DFT (r2SCAN) predicts that Sr3BiMnO6 (space group P21/c) has an average spin moment ms per Mn site including the moments it induces of 3.86 μB. DFT (r2SCAN) gives Au6Hf2Zn (space group C2/m) an intensity reflection coefficient at 450 nm of 49 %, an intensity reflection coefficient at 550 nm of 48 %, an intensity reflection coefficient at 633 nm of 49 % and an intensity reflection coefficient at 650 nm of 50 %. DFT (r2SCAN) predicts that Pt2ScSn (space group Fm-3m) has a plasma energy ħω_p of 6.03 eV, a root-mean-square Fermi velocity of 7.24 ×10⁵ m/s and a product of resistivity and mean free path of 10.1 ×10⁻¹⁶ Ω m². DFT (r2SCAN) gives Cr3InPd12 (space group P4/mmm) a density of states at the Fermi energy of 1.16 per eV per atom. DFT (r2SCAN) gives Sc6PdGa5 (space group Cmmm) an average Bader volume of Sc of 11.9 Å³, an average Bader volume of Pd of 25.9 Å³ and an average Bader volume of Ga of 25.1 Å³. DFT (r2SCAN) predicts that CrRu4V3 (space group Pmmm) has an enthalpy of formation of -0.2 eV atom⁻¹. r²SCAN+rVV10 shifted to the HSE06 gap gives AcKSr2Te4 (space group P2/m) a theoretical absorption edge offset above Eg of 0.97 eV, a photon energy hν at the 10 per micron onset of direct absorption of 2.96 eV, a direct contribution to the absorption coefficient at 589 nm of 0.040 per μm and an ideal solar cell efficiency η (thickness L = 0.5 μm, direct absorption) of 5.6 %. r²SCAN+rVV10 predicts that TiSnTe6 (space group C2/m) has a bulk-to-shear modulus ratio of 1.68, a longitudinal acoustic velocity of 2.66 km/s, a transverse speed of sound of 1.53 km/s, an average speed of sound of 1.70 km/s, a Debye temperature of 161 K and a minimum lattice thermal conductivity κ_min of 0.32 W m-1 K-1.